DFT results

crystal, symmetry, case, experimental value, theory, remark, result
MgCaSiCO6, #146, -, -, PBE+D4, doubtful, direction-averaged hole mass mh (harmonic mean) 7.369 m_e
Al, #225, "(311) facet, 8.5 Å film", "bulk Al (Fm-3m): band gap = 0 eV (a metal, no gap)", DFT (LDA), -, calculated energy gap 0.00 eV